Computed values

r2SCAN+rVV10 run on low-cristobalite SiO2(101) carrying 4.9 single (Q³) SiOH groups per 100 Å², reaction O-SnMe3* + NH3 → O-SnMe2(NH2)* + CH4 (co-reactant's ligand exchange; following O-H* + SnMe4 → O-SnMe3* + CH4; the grafted Sn is bonded to one O of the surface), 1.63 nm² supercell (remark: not checked against measurements) finished: E(pre-reaction complex) − E(surface) − E(gas-phase reactant) = -0.69 eV, energy of the separated products relative to the separated reactants = -0.61 eV, energy of the adsorbed products relative to the separated reactants, prior to desorption = -0.75 eV, desorption energy E_des of the gaseous product = 0.14 eV